PBE+D3 predicts that O substituting for N (site 2 of 4) in alpha-Si3N4 in P31c (1 in 16) (remark: doubtful: it includes the strain energy of another functional's geometry) has a substitutional energy of 1.32 eV.
r2SCAN predicts that a substitutional iodine impurity at the chlorine site (I<sub>Cl</sub>) in rhombohedral K<sub>2</sub>O<sub>6</sub>BrCl in R3m (1 in 4) (remark: doubtful) has a substitutional energy of -1.17 eV.
PBEsol predicts that Cu substituting for Ge in Ru2GeSi in P4/mmm (1 in 8) has a substitutional energy of 0.54 eV.
PBEsol gives a substitutional sulfur impurity at the chlorine site (S<sub>Cl</sub>) in tetragonal K<sub>3</sub>BaSe<sub>2</sub>Cl in P4/mmm (1 in 4) a substitutional energy of 2.18 eV.